surface obtained by adding 0.8 HBr units per nm² to clean Si(100) with p(2×2) dimer buckling, recoil ejection of SiH from the surface, one run with SiH recoiling as a unit at an initial 8.174 eV along the outward normal, bound to the surface by 3 Si–Si bonds, its Si starting 2.02 Å below the uppermost atom, 1.18 nm² supercell at 0 K
functional: r2SCAN molecular dynamics
maximum displacement magnitude among slab atoms when the SiH has just cleared the surface: 1.41 Å

surface obtained by adding 6.3 HCl units per nm² to clean Ge(100) with p(2×2) dimer buckling, recoil ejection of GeHCl2 from the surface, 3.146 eV center-of-mass recoil of GeHCl2 along the outward normal, with its Ge atom 1.80 Å below the highest atom and 1 Ge-Ge bond to the substrate, cell area 1.28 nm², T = 0 K, one trajectory
functional: r2SCAN molecular dynamics
maximum displacement magnitude among slab atoms when the GeHCl2 has just cleared the surface: 0.77 Å